Calculated properties

Crystal & Case & Method & Remark & EA [eV] \\
\hline
Hf3Se5Te & freestanding sheet, under an in-plane biaxial strain of +2.4% & PW91 & - & 4.9 \\
arsenic selenide (As2Se3) & freestanding sheet & PBEsol & - & 3.8 \\
Sn3S2Se4 & freestanding sheet, under an in-plane biaxial strain of +1.6% & PBEsol+SOC & doubtful & 5.2 \\
W2TeSe3 & freestanding sheet & PBEsol & doubtful & 3.7 \\
stannous oxide (SnO) & freestanding sheet, under an in-plane biaxial strain of +1% & r2SCAN & - & 3.0 \\
Sn3Ge5S3Se5 & sheet & HSEsol & doubtful & 3.9 \\
germanium monoselenide (GeSe) & freestanding sheet, uniaxial ε = +3% along the shortest lattice translation & PW91 & doubtful: the k-points may have missed a band edge, or a crossing of bands & 3.6 \\
BiSb5Te9 & freestanding sheet, uniaxial strain of +2% parallel to the shortest primitive vector, no Poisson relaxation & WC & - & 4.5 \\
Mo2Se3Te & freestanding sheet & r2SCAN & doubtful & 3.8 \\
H2ZnO2 & freestanding sheet, under an in-plane biaxial strain of +1% & r2SCAN & - & 1.1 \\
indium(III) sulfide (In2S3) & freestanding sheet & SCAN & - & 5.8 \\
Bi5SbSeTe8 & freestanding sheet, uniaxial ε = +1.5% along the shortest lattice translation & PBE0@PBE & - & 4.2 \\